Computed values

amorphous In-Ga-Zn oxide (In:Ga:Zn = 1:1:2), O atom (bonded to 1 In, 1 Ga and 2 Zn; 3.28 Å from the defect) at an O vacancy with one H 2.1 Å away (charge -1; as H on metal; the missing O was bonded to 1 Ga and 3 Zn; the metals nearest to the vacant site are Ga at 1.5 Å, Zn at 1.7 Å, Zn at 1.8 Å, Zn at 2.0 Å and Zn at 3.3 Å); HSE06 on r²SCAN geometries (remark: such values missed their lab check; a learned potential made the glass; it may ionize in a larger cell; metals trap two of the electrons, and in HSE06 such forms are almost never as stable as charge +1); ¹⁷O NMR quadrupolar coupling parameter C_Q 2.66 MHz